Simulation summary

At the DFT (PBE) level, kappa-Fe3AlC ((110) in-plane biaxial strain of -2.25%, no out-of-plane cell relaxation) shows a total magnetic moment per atom of 0.60 μB/atom.

At the DFT (PBE) level, Sr4Mn5As5 (Amm2) shows a total magnetic moment per atom of 1.04 μB/atom.

According to PBE+U, RhFeO3 (Pnma) has a total magnetic moment per atom of 0.00 μB/atom.

At the LDA (VWN) level, B2 MnPd (Pm-3m) (ε = +2% along [001], all other strain components zero) shows a total magnetic moment per atom of 0.00 μB/atom.